Computed values

At the PBEsol on rescaled r2SCAN geometries level, the V_Al–O complex in scandium trialuminide (Al₃Sc) (space group Pm3̄m, #221) (O next to 3 Al and 2 Sc) (remark: not checked against measurements) shows an E_b of interstitial O to the vacancy (no ZPE, E_b > 0 for attraction) of 0.47 eV and an energy released when the vacancy captures an interstitial O atom (positive if exothermic, with r²SCAN zero-point correction) of 0.49 eV. At the harmonic transition-state theory on RPBE//rev-vdW-DF2 level, the reaction Si₂H₆* → SiH₃SiH₂* + H* on Ru/Si-terminated CsCl-type RuSi(110) (remark: a bond is so stretched that an adsorbate may be little more than its pieces; it probably has a faster way to split) shows a log10(k_rev/s⁻¹) at 300 °C, per site at unit coverages of 10.2. At the r2SCAN+rVV10 level, Er-doped zinc-blende GaN (33.3% of cations replaced) (stress-free, one quasi-random Ga32Er16N48 cell) shows a unit-cell volume per cation site of 26.28 Å3. At the HSE06 on r2SCAN+rVV10 geometries level, a free-standing (110) film of 4 cation layers cut from rutile (P42/mnm) TiO2 (2×1 cell, with 1 NH3 taken up on each face per 38 Å² cell) (remark: not checked against measurements; sensitive to the arrangement of H) shows an unsigned vacuum potential jump ΔV_vac between opposite faces of 0.00 eV and an IP − IP_bare (each from the bulk valence band edge and averaged over both faces) of -1.92 eV. According to r²SCAN, a substitutional Ru impurity at the Hf site in hafnium diboride (HfB₂) (space group P6/mmm, #191) (remark: not checked against measurements; may not be converged with the cell's size) has a dissolution energy of Ru with elemental bulk Ru and Hf as reference states of 4.65 eV. At the scalar-relativistic r2SCAN level, an isolated neutral H–Bi atom pair (lowest electronic state found) shows an energy difference ΔE between the second-lowest and lowest electronic configurations found at a separation of 0.3 Å of 0.60 eV, an energy difference ΔE between the second-lowest and lowest electronic configurations found at a separation of 0.35 Å of 0.74 eV, an energy difference ΔE between the second-lowest and lowest electronic configurations found at a separation of 0.4 Å of 0.82 eV, an energy difference ΔE between the second-lowest and lowest electronic configurations found at a separation of 0.45 Å of 0.84 eV, an energy difference ΔE between the second-lowest and lowest electronic configurations found at a separation of 0.5 Å of 0.84 eV and an energy difference ΔE between the second-lowest and lowest electronic configurations found at a separation of 0.6 Å of 0.94 eV. According to r²SCAN, an O atom (bonded to 1 Ga and 2 Zn at 1.82 to 1.98 Å) in amorphous InGaZnO₄ with a low mass density of 4.75 g cm⁻³ (defect-free, quenched sample 3) (remark: such values missed their lab check; a learned potential made the glass; the sign means little, as η is near 1) has an electric quadrupole coupling constant C_Q of the O-17 nucleus of -3.74 MHz and a quadrupolar asymmetry parameter η_Q of 0.93. According to HSE06 on r2SCAN+rVV10 geometries, polar orthorhombic (Pca21) Hf₀.₅Zr₀.₅O₂ with Gd on 6.25% of the cation sites and compensating vacancies on 1.56% of the O sites ((111) film at +3% biaxial strain, one quasi-random Hf15Zr15Gd2O63 cell, uniform polarization reversal through the tetragonal structure) (remark: 4f levels left out) has a calculated energy band gap (at the transition state) of 5.0 eV. According to HSE06-D3(BJ)//r2SCAN+rVV10, the reaction GeH4(g) + Cl* → GeH3* + HCl(g) (exchange with a surface group; the two bonds swap partners) at a surface Ge atom next to Si on chlorine-terminated Si(001)-2×1 surface (2.36 nm² cell) (remark: not checked against measurements) has an activation energy from the adsorbed state of 1.48 eV, an E_TS relative to separated reactants of 1.29 eV and an activation energy of the reverse reaction starting from the adsorbed products of 1.21 eV. According to HSE06 ΔSCF on r2SCAN+rVV10 geometries, an N atom (in C2H11AlHfN3; bonded to H, Al and Hf; donating an H bond to N) of the adsorbed product of the step Hf-N-H* + AlMe3 → Hf-N-AlMe2* + CH4 (earlier: HfCl4 binds at N-H and loses Cl as HCl, then NH3 replaces the grafted group's Cl with NH2, releasing HCl (three times)) on β-Si₃N₄(0001) (6.0 NH₂/nm², 6.0 NH/nm²) (coverage 0.67 per nm²) (remark: not checked against measurements; the product may have lower forms) has a N 1s chemical shift referenced to the nitrogen atom bonded to 3 H in the free NH₃ molecule of -6.16 eV. At the RPBE//r2SCAN+rVV10 level, the reaction PhSH → SPh* + H* (by S-H scission, with the H going to the surface's N; PhSH = benzenethiol) on bare TiN(100) (1.16 nm² cell) (remark: r2SCAN+rVV10 missed its lab check on barriers) shows an activation barrier from the adsorbed state of 0.20 eV and an E_TS relative to the separated reactants of 0.51 eV. At the ωB97M-V without VV10//ωB97X-D3(BJ) level, gaseous Ru(acac) (name: (acetylacetonato)ruthenium) (remark: not checked against measurements; a ground state's spin is unsure) shows a mean static electronic polarizability volume α′ of 16.8 Å3. According to ωB97X-D3(BJ), gaseous MnMe(CO)4 (name: tetracarbonyl(methyl)manganese) has a zero-point energy correction of 1.910 eV. At the PBEsol ΔSCF on r2SCAN geometries level, a F–Sn defect pair (F_N–Sn_Ga) in wurtzite gallium nitride (charge +1, atom: N with 3 Ga at 1.93 to 1.95 Å and 1 Sn at 2.12 Å, 2.1 Å from the defect) (remark: such values missed their lab check) shows a N 1s binding energy shift with respect to the pristine bulk of 0.20 eV. At the scalar-relativistic LDA level, an isolated neutral As–Rh atom pair (lowest electronic state found, head-on collision, by centre-of-mass energy) (remark: not checked against measurements) shows a r_min(E = 1000 eV) of 0.628 Å and a r_min(E = 3000 eV) of 0.4549 Å. At the r2SCAN-D4//ωB97X-D3(BJ) level, the reactant complex of the gas-phase abstraction Ru(Me-amd)2(CO)2 + H → Ru(CH3NC(CH3)NCH2)(Me-amd)(CO)2 + H2 (doublet; Me-amd: N,N'-dimethylacetamidinate) (remark: not checked against measurements) shows a ΔH(298 K) relative to separated reactants of -3.2 kJ/mol. According to PBEsol ΔSCF on r2SCAN+rVV10 geometries, a Cl atom (bonded to 3 Mo of the surface; one of 2 alike) of reacted SiCl2 (split into Si (on Mo) and 2 × Cl (on Mo)) on clean Mo(110) (coverage 0.89 per nm²) (remark: its lab check passed, but had no case like this; other products may be lower) has a Cl 2p3/2 core-level binding energy relative to E_F (calibrated against one experimental peak) of 199.39 eV. According to HSE, substitutional defect In_Se in an unsupported 2H-MoSe₂ sheet one monolayer thick (remark: may be a broken-symmetry spin state; such sites, shapes and spins missed their lab check) has a M_tot (spin only, q = 0) of 1 μ_B. At the transition-state theory on optB88-vdW//r2SCAN+rVV10 level, the reaction Si-H* + Ru(EtCp)2 → Si-Ru(EtCp)* + EtCpH (Ru(EtCp)2 = bis(ethylcyclopentadienyl)ruthenium) on 4H-SiC(0001):H (one Si–H bond per topmost Si) (0.98 nm² cell, gas at 10 Pa) (remark: r2SCAN+rVV10 missed its lab check on sticking probabilities; a lower path may exist; crowded by its periodic images; on the hexagonally stacked one of this polytype's two terraces; the saddle covers only part of the step; the saddle may be that of another motion) shows a log10 of the net rate per site in s⁻¹ at 150 °C, ignoring competing reactions of -29.3, a log10 of the net rate per site in s⁻¹ at 250 °C, ignoring competing reactions of -23.8, a log10 of the net rate per site in s⁻¹ at 350 °C, ignoring competing reactions of -20.0 and a log10 of the net rate per site in s⁻¹ at 450 °C, ignoring competing reactions of -17.3. At the r²SCAN level, an O atom (bonded to 1 Ga and 2 Zn; 3.19 Å from the defect) at an O vacancy (charge +2; the missing O was bonded to 1 Ga and 3 Zn; nearest metals Zn at 2.1 Å, Zn at 2.2 Å, Zn at 2.3 Å, Ga at 2.4 Å and Zn at 3.5 Å) in a-GaZnO (Ga:Zn = 1:5) (remark: such values missed their lab check; a learned potential made the glass; includes a lasting rearrangement of the glass) shows an electric quadrupole coupling constant C_Q of the O-17 nucleus of 4.82 MHz and a quadrupolar asymmetry parameter η_Q of 0.83. At the BEEF-vdW + harmonic transition-state theory on rescaled rev-vdW-DF2 geometries and vibrations level, C migration (outward) at RuAl(100) (Al termination) (1.4 C atoms/nm², from its most stable site up to 2.15 Å deep to that on the surface) (remark: not checked against measurements) shows a lg(k/s⁻¹) at 200 °C of 3.8, a lg(k/s⁻¹) at 300 °C of 5.4 and a lg(k/s⁻¹) at 400 °C of 6.6. At the ωB97M-V/SMD//B3LYP-D4 with no outer waters level, [VOF(OH)(H₂O)₃]⁺ dissolved in water (distorted octahedral, singlet) shows an IAO charge on V of 1.54 e, a fluorine ligand partial charge from intrinsic atomic orbital analysis of -0.49 e, a mean IAO charge of the aqua ligands of 0.18 e, a q_IAO(OH ligand) of -0.23 e, an IAO partial charge on the oxo oxygen of -0.35 e and a partial charge on the most positive H atom from intrinsic atomic orbital analysis of 0.453 e. According to HSE, interstitial Si inside the layer in free-standing monolayer 2H-WSe2 has a stable charge state at midgap Fermi level of 0.00 e and a lone stable charge state of 0.00 e. According to LDA, perovskite-type BaTiO₃ ((001) film clamped to the lattice of SrVO3, space group P4mm, pseudocubic axes a ≤ b, single domain at 0 K and fixed strain) (remark: the same calculation in r2SCAN+rVV10 missed its lab check; the cell is polar, so this may be a frozen ferroelectric's response; r2SCAN+rVV10 missed a lab check of how strain shifts anatase's soft mode) has an induced out-of-plane polarisation at a field of 1 MV/cm, in the softer sense of 1.52 μC/cm2 and an energy-storage density W at 1 MV/cm normal to the film in the softer sense of 0.76 J/cm³.